First-principles data

compound	functional	remark	Si height above the topmost atoms of the clean surface [angstrom]	off-site displacement of Si [angstrom]	shortest Si–N distance [angstrom]	Bader charge of the silicon atom [e]	maximum host-atom displacement Δr_max [angstrom]
TiN(100) surface with one Ti atom 2.2 Å below it replaced by Si	rev-vdW-DF2	run without spin, though it may be magnetic	-2.17	0.03	1.89	2.84	0.28